Simulation summary

When chalcopyrite BeSiP2 is calculated with PBEsol (remark: without LO-TO splitting), the top optical phonon is 606 cm⁻¹.

When IrPSe [P213] is calculated with PBEsol (remark: without LO-TO splitting), the top optical phonon is 423 cm⁻¹.

When cubic Pb3P4 [#215] is calculated with PBEsol (remark: without LO-TO splitting), the top optical phonon is 261 cm⁻¹.

We ran MACE-MPA-0+D3(BJ) (machine-learned potential) on triclinic TlIn3H4Se4 [#1] (remark: without LO-TO splitting) and found that its top optical phonon is 4195 cm⁻¹.

We ran r2SCAN on rhombohedral WC2 [#166] (remark: without LO-TO splitting) and found that its top optical phonon is 885 cm⁻¹.

When tetragonal GaAlN2 [#129] (+4.5% shear strain between [110] and [001]) is calculated with r2SCAN (remark: without LO-TO splitting), the top optical phonon is 753 cm⁻¹.

When tetragonal SnSi7 [#115] is calculated with PBEsol (remark: without LO-TO splitting), the top optical phonon is 485 cm⁻¹.

When tetragonal RuS2 [#136] is calculated with PBEsol (remark: without LO-TO splitting), the top optical phonon is 483 cm⁻¹.

When tetragonal Ni5BiTe2 [#139] is calculated with r2SCAN+rVV10 (remark: without LO-TO splitting), the top optical phonon is 247 cm⁻¹.

We ran HISS on tetragonal FeAu3 [#139] (remark: without LO-TO splitting) and found that its top optical phonon is 161 cm⁻¹.

We ran HSE06 on LiZrCu4 [F-43m] (remark: without LO-TO splitting) and found that its top optical phonon is 354 cm⁻¹.

When tetragonal BaAuIn3 [#107] is calculated with optPBE-vdW (remark: without LO-TO splitting), the top optical phonon is 139 cm⁻¹.

When hexagonal Ba2AgCuAs2 [#187] is calculated with r2SCAN (remark: without LO-TO splitting), the top optical phonon is 184 cm⁻¹.

We ran PBEsol on tetragonal Rb5AuI4 [#139] (remark: without LO-TO splitting) and found that its top optical phonon is 90 cm⁻¹.

We ran PET-MAD-S 1.6 (machine-learned potential) on hexagonal V4SiSnC2 [#187] (on the lattice of V4GaSnC2) (remark: without LO-TO splitting) and found that its top optical phonon is 624 cm⁻¹.

When tetragonal Ga2S2Te [#109] (+3% uniaxial strain along [100]) is calculated with r2SCAN (remark: without LO-TO splitting), the top optical phonon is 380 cm⁻¹.